First-principles data

neutral Si–N bond hydrolysis in Si(NH2)3–NHBH2 (SiBN cluster model) in water, associative route in pure H₂O, 3 explicit waters in addition to the reactants by PBE0-D3(BJ)/SMD//B3LYP-D4 (remark: this method missed its lab check; the change with temperature is unreliable; probably overstates the barrier, as another protonated group would leave first; ωB97M-V's Si-N barriers are far below those from measured etch rates) → decadic logarithm of the Eyring–Polanyi rate per bond in s⁻¹ at 80 °C in neat water -1.8, decadic logarithm of the Eyring–Polanyi rate per bond in s⁻¹ at 160 °C in neat water 0.6
α-cristobalite SiO2(101) with 4.9 single silanols per nm², etch step (*O)3ZrF + HF(g) → (*O)2ZrF2···*OH (HF adding across the Zr-O back bond; Zr in place of the reacting Si atom), 1.63 nm² cell by rev-vdW-DF2//r2SCAN+rVV10 (remark: r2SCAN+rVV10 missed its lab check on barriers; a lower path may exist) → TS energy relative to isolated reactants -0.43 eV, activation energy of the reverse reaction 0.36 eV
the gas-phase reaction TiCl3(dmp) → TiCl3 + dmp, dmp: 3-dimethylaminopropyl by a collision-limit estimate on PBE0-D3(BJ) (remark: not checked against measurements) → upper-bound log10 k(p→∞) at 200 °C, with k in s⁻¹ -7.4, upper-bound log10 k(p→∞) at 300 °C, with k in s⁻¹ -2.4, upper-bound log10 k(p→∞) at 400 °C, with k in s⁻¹ 1.0
Sc (scandium) [P63/mmc, hexagonal], glide on (0001) with slip vector 1/3[1-100] by DFT-r2SCAN (remark: not checked against measurements) → unstable stacking fault energy γ_usf with relaxation only normal to the slip plane 250 mJ/m², u_max/u_slip on the γ-line, with relaxation only perpendicular to the slip plane 0.64, τ_max (relaxed only along the normal) 3.43 GPa, generalised stacking fault energy at complete slip, with relaxation restricted to the normal direction 193 mJ/m²